With r²SCAN, we obtain for rhombohedral BaNiCuZn (R3m, No. 160) a mean atoms-in-molecules (AIM) charge on Ba of 1.14 e, a mean atoms-in-molecules (AIM) charge on Ni of -0.57 e, a mean atoms-in-molecules (AIM) charge on Cu of -0.44 e and a mean atoms-in-molecules (AIM) charge on Zn of -0.13 e.
With r²SCAN, we obtain for cubic TaZn₃ (Pm-3m, No. 221) an absorption cross section per unit volume of a small sphere in water from 400 to 700 nm of 13 μm²/μm³ and an absorption cross section per unit volume of a small sphere in water from 700 to 1350 nm of 8.1 μm²/μm³.
With r²SCAN, we obtain for tetragonal MgRh₄B₄ (P4₂/nmc, No. 137) a smallest boron–boron separation d_min of 1.84 Å, a nearest-neighbour Rh–B distance of 2.15 Å and a nearest-neighbour Mg–Rh distance of 2.80 Å.
Calculations on monoclinic Zr₅Mn (C2/m, No. 12) with r²SCAN yield an E_form of 0.08 eV/atom.
Calculations on tetragonal Ti₄AgGa₅ (P4/mmm, No. 123) with r²SCAN yield a nearest-neighbour Ti–Ga distance of 2.76 Å and a smallest silver–silver separation d_min of 2.82 Å.
Calculations on Co7Ru (Fm-3m) with r²SCAN yield an interband ε2 at 0.5 eV of 92, an interband ε2 at 0.75 eV of 53, an interband ε2 at 1 eV of 42, an interband ε2 at 1.25 eV of 38, an interband ε2 at 1.5 eV of 32 and an interband ε2 at 2 eV of 25.
With r²SCAN, we obtain for monoclinic Zr₂Ni₂Zn₃ (C2/m, No. 12) an interband ε2 at 0.5 eV of 62, an interband ε2 at 0.75 eV of 52, an interband ε2 at 1 eV of 36, an interband ε2 at 1.25 eV of 31, an interband ε2 at 1.5 eV of 28 and an interband ε2 at 2 eV of 17.
With r²SCAN, we obtain for tetragonal MnPdPt₂ (P4/mmm, No. 123) a magnitude of the Mn spin magnetic moment with spin-orbit coupling of 4.07 μ_B, a magnitude of the Pd spin magnetic moment with spin-orbit coupling of 0.23 μ_B, a magnitude of the Pt spin magnetic moment with spin-orbit coupling of 0.21 μ_B and a net spin moment with SOC of 4.66 μB per formula unit.
Calculations on tetragonal La₂Rh₄Ge₃Bi (P-4m2, No. 115) with r²SCAN yield an unscreened Drude plasma frequency ħω_p of 3.91 eV, a minimum unscreened plasma energy over polarizations of 2.36 eV, a lowest plasmon energy of 14.51 eV, a −ε1/ε2 at 633 nm of 0.17, a total solar absorptance of an opaque surface of 44 % and a T_lum (film thickness 10 nm) of 34 %.
With HSE, we obtain for monoclinic BiMgCrO₅ (P2₁/c, No. 14) a calculated electronic band gap of 1.84 eV.
Calculations on monoclinic RaSi(PO₄)₂ (C2/m, No. 12) with r²SCAN yield a bandgap (r2SCAN, SOC not included) of 5.88 eV.
Calculations on orthorhombic BaMg₁₀Zn₂ (Fmmm, No. 69) with r²SCAN yield a hyperbolic spectral bandwidth Δ(ħω) of 0.00 eV and an average interband dielectric loss factor ε″ over the 800–2500 nm band of 65.